Computed values

formula	space group	system	theory	result
K4Fe2O5	P21/c, no. 14	-	r2SCAN+U	energy of formation -1.72 eV per atom
calcite-type AlBO3	R-3c, no. 167	neutral B vacancy (V_B)	r²SCAN	change of the net moment by a vacancy 3 μB